Cu3O2Cl2 (P-1) by HSE06 → calculated smallest direct gap 2.88 eV
Y3NiAl3Ge2 (P-62m) by r2SCAN → CIE 1976 lightness 75, CIELAB a* -1, color parameter b* -2, C* 2
LaCrRuO6 (P-1) by r²SCAN+U → B_0 150 GPa
VFe4Ga (Cmmm) by r2SCAN → per-atom electron population of the occupied V(3d) states 3.9, normalized first moment of the occupied V 3d projected density of states about E_F -2.30 eV, per-atom electron population of the occupied Fe(3d) states 6.8, normalized first moment of the occupied Fe 3d projected density of states about E_F -2.63 eV, per-atom electron population of the occupied Ga(4s) states 1.3, normalized first moment of the occupied Ga 4s projected density of states about E_F -7.73 eV
Ni2ScSnO6 (R3) by r²SCAN+U → mean atomic volume 10.7 Å3/atom
FrMgNiF6 (Imma) by r²SCAN+U → electron m* (∥ c) 2.4 m0, m_e* along a 4.7 m0
Ba2MnSnO6 (Fm-3m) by r²SCAN+U → Weiss temperature -46 K
MgNiSn (P4/nmm) by r2SCAN → imaginary dielectric function ε_2 (interband only) at 3 eV 14, imaginary dielectric function ε_2 (interband only) at 5 eV 8.1